Simulation summary

DFT-HSE06 gives the Si–Zr complex (Si_Hf–Zr_Hf) in monoclinic hafnia (remark: some electrons of Si_Hf–Zr_Hf(-2) may be the host's own) a defect magnetic moment μ in the q = -2 state of 0 μB.